Computed values

crystal  space group  functional  remark  result
potassium tetrafluoroargentate(II)  I4/mmm  r2SCAN  the magnetic order is undecided  maximum magnetic moment on an individual atom 0.19 μ_B; saturation magnetization 0.03 T; magnitude of the spin polarisation of the Fermi-level density of states 75 %; energy change from FM to the most stable non-FM ordering 0.0 meV per magnetic atom
MnNi₂Be  P4/mmm  r2SCAN  -  maximum magnetic moment on an individual atom 3.56 μ_B; saturation magnetization 0.00 T; magnitude of the spin polarisation of the Fermi-level density of states 0.0 %; energy change from FM to the most stable non-FM ordering -247 meV per magnetic atom
Sr₂PaCmO₆  P2₁/c  r2SCAN  -  maximum magnetic moment on an individual atom 6.37 μ_B; saturation magnetization 0.00 T; energy change from FM to the most stable non-FM ordering -1 meV per magnetic atom
LaFeO₄  I4₁/amd  PBE  -  maximum magnetic moment on an individual atom 1.89 μ_B; saturation magnetization 0.00 T; energy change from FM to the most stable non-FM ordering -23 meV per magnetic atom
Cu₂Mn₃O₈  R3m  r²SCAN+U  -  maximum magnetic moment on an individual atom 2.72 μ_B; saturation magnetization 0.59 T; energy change from FM to the most stable non-FM ordering 21 meV per magnetic atom
RbV₂HSe₂  P4/mmm  r2SCAN  -  maximum magnetic moment on an individual atom 1.74 μ_B; saturation magnetization 0.00 T; energy change from FM to the most stable non-FM ordering -367.8 meV per magnetic atom
LiTi₂V₂O₆  C2/m  r2SCAN  -  maximum magnetic moment on an individual atom 1.81 μ_B; saturation magnetization 0.00 T; energy change from FM to the most stable non-FM ordering -180 meV per magnetic atom
K₄FeTe₃O₁₂  R3m  r2SCAN  the magnetic order is undecided  maximum magnetic moment on an individual atom 3.81 μ_B; saturation magnetization 0.16 T; energy change from FM to the most stable non-FM ordering 1 meV per magnetic atom
Co₁₃Ge₃  Pm-3m  r2SCAN  -  maximum magnetic moment on an individual atom 2.15 μ_B; saturation magnetization 1.40 T; magnitude of the spin polarisation of the Fermi-level density of states 49 %; energy change from FM to the most stable non-FM ordering 43 meV per magnetic atom
Rb₂HgVCl₆  P-3m1  r²SCAN+U  -  maximum magnetic moment on an individual atom 2.51 μ_B; saturation magnetization 0.00 T; energy change from FM to the most stable non-FM ordering -1 meV per magnetic atom
SrUAu6Si2  P4mm  PBE  -  maximum magnetic moment on an individual atom 2.58 μ_B; saturation magnetization 0.00 T; magnitude of the spin polarisation of the Fermi-level density of states 0.0 %; energy change from FM to the most stable non-FM ordering -120 meV per magnetic atom
CsMoP₂O₇  P2₁/c  r²SCAN+U  -  maximum magnetic moment on an individual atom 1.76 μ_B; saturation magnetization 0.00 T; energy change from FM to the most stable non-FM ordering -2 meV per magnetic atom